With hybrid DFT (HSE06), we obtain for a W atom occupying a Zr lattice site (W<sub>Zr</sub>) in monoclinic ZrO<sub>2</sub> (P2<sub>1</sub>/c) (charge 0, spin 1, about C1 symmetry, nucleus: Zr with 7 O at 2.05 to 2.28 Å, 3.44 Å from the atom with the most spin) (remark: hardly checked against measurements for such a metal; the isotropic part is numerically unsure by about 3 MHz; the isotropic part lacks core polarization) a ⁹¹Zr isotropic hyperfine coupling constant of -4.88 MHz.

Calculations on a W atom occupying a Hf lattice site (W<sub>Hf</sub>) in ordered Hf<sub>0.5</sub>Zr<sub>0.5</sub>O<sub>2</sub> (Pc) (polar orthorhombic phase, Hf and Zr in alternate (001) planes, charge -1, spin 3/2, about C1 symmetry, nucleus: Zr with 7 O at 2.05 to 2.29 Å, 3.42 Å from the atom with the most spin) with r2SCAN on HSE06 geometries (remark: hardly checked against measurements for such a metal; the isotropic part is numerically unsure by about 3 MHz; the isotropic part lacks core polarization; in a test radical the isotropic part was over 25% off the all-electron value) yield a ⁹¹Zr isotropic hyperfine coupling constant of -3.71 MHz.

Calculations on the N-vacancy pair (N<sub>O</sub>–v<sub>O</sub>) in zircon (ZrSiO<sub>4</sub>) (charge +2, spin 1/2, about Cs symmetry, nucleus: Zr with 6 O at 2.01 to 2.22 Å and 1 N at 2.28 Å, 2.28 Å from the atom with the most spin) with PBEsol on HSE06 geometries (remark: the isotropic part is numerically unsure by about 3 MHz; the isotropic part lacks core polarization) yield a ⁹¹Zr isotropic hyperfine coupling constant of 8.76 MHz.